[r2SCAN] KZn(HPO₄)(H₂PO₄)·H₂O [P1̄, triclinic], (100) face, top layer H, then O (out of HO₂), HO (out of HO₂) and HO: height of occupied surface states above the valence-band maximum (VBM) = 0.26 eV, direction-averaged surface stress (tensile positive) = -0.2 N/m
[r2SCAN] perovskite YGaO3 [Pnma], (100) surface, ending in 2 O over Y: height of occupied surface states above the valence-band maximum (VBM) = 0.56 eV, energy of the lowest unoccupied surface state below the CBM = 0.83 eV, direction-averaged surface stress (tensile positive) = 1.1 N/m
[r2SCAN] ZnMoO4 [P-1], (010) surface, ending in O over 2 O and Mo: height of occupied surface states above the valence-band maximum (VBM) = 0.26 eV, direction-averaged surface stress (tensile positive) = 0.6 N/m
[r2SCAN] lithiotantite (LiO₈Ta₃), (101) face, top layer 8 O, then LiTa₃: height of occupied surface states above the valence-band maximum (VBM) = 0.83 eV, energy of the lowest unoccupied surface state below the CBM = 0.29 eV, direction-averaged surface stress (tensile positive) = -0.8 N/m
[r2SCAN+U] O₈V₃Zn [Iba2, orthorhombic], (010) face, top layer half a layer of O, then half a layer of O and O: height of occupied surface states above the valence-band maximum (VBM) = 0.43 eV, direction-averaged surface stress (tensile positive) = 0.6 N/m
[r2SCAN] tritantalum pentanitride [Cmcm, orthorhombic], (100) face, top layer Ta₃N₅, then Ta₃N₅: height of occupied surface states above the valence-band maximum (VBM) = 0.68 eV, direction-averaged surface stress (tensile positive) = 2.7 N/m
[r2SCAN+rVV10] Ba2YInTe5 [Cmc21], (100) surface, ending in Ba2YInTe5 over Ba2YInTe5: height of occupied surface states above the valence-band maximum (VBM) = 0.12 eV, direction-averaged surface stress (tensile positive) = 0.1 N/m
[r2SCAN] lithium nitrate [R3̄c, rhombohedral], (101̄1) face, top layer half a layer of LiO₂, then NO: height of occupied surface states above the valence-band maximum (VBM) = 0.28 eV, direction-averaged surface stress (tensile positive) = 0.3 N/m
[r2SCAN] F₆SrZn₂ [P3̄1m, trigonal], (112̄0) face, top layer 2 F, then F: height of occupied surface states above the valence-band maximum (VBM) = 0.43 eV, direction-averaged surface stress (tensile positive) = 0.5 N/m
[r2SCAN] Ga₄O₈Ti [C2/m, monoclinic], (001) face, top layer O, then Ga: height of occupied surface states above the valence-band maximum (VBM) = 1.53 eV, direction-averaged surface stress (tensile positive) = 2.4 N/m
[r2SCAN+rVV10] As2S3O12 [P21/c], (10-2) surface, ending in O over half a plane of O and O: height of occupied surface states above the valence-band maximum (VBM) = 0.46 eV, direction-averaged surface stress (tensile positive) = 0.5 N/m
[r2SCAN] Cr₂FeSe₄ [C2/m, monoclinic], (110) face, top layer Se, then Cr: height of occupied surface states above the valence-band maximum (VBM) = 0.15 eV, direction-averaged surface stress (tensile positive) = 0.6 N/m
[r2SCAN] K₃NS₂O₆·H₂O [P1̄, triclinic], (001) face, top layer H, then KO: height of occupied surface states above the valence-band maximum (VBM) = 0.19 eV, direction-averaged surface stress (tensile positive) = -0.1 N/m
[r2SCAN] HfSiO4 [I41/amd], (110) surface, ending in 2 O over HfSi: height of occupied surface states above the valence-band maximum (VBM) = 0.35 eV, energy of the lowest unoccupied surface state below the CBM = 0.40 eV, direction-averaged surface stress (tensile positive) = 3.3 N/m
[r2SCAN+U] F₅FeSr [P2₁/c, monoclinic], (001) face, top layer F, then F and F: height of occupied surface states above the valence-band maximum (VBM) = 0.23 eV, direction-averaged surface stress (tensile positive) = 0.8 N/m
[r2SCAN] CaGeO₈P₂ [C2/c, monoclinic], (311) face, top layer O, then half a layer of O and O: height of occupied surface states above the valence-band maximum (VBM) = 0.69 eV, energy of the lowest unoccupied surface state below the CBM = 0.20 eV, direction-averaged surface stress (tensile positive) = 1.4 N/m